- BaZnAl3 (I4mm, No. 107): HSE06 mean density of states in a window of roughly ±0.4 eV centred on E_F 0.291 states/eV per atom
- Ti4AuGaC2 (P-6m2, No. 187), (11-20) facet, 7.6 Å thin film: AM05 mean density of states in a window of roughly ±0.2 eV centred on E_F 0.689 states/eV per atom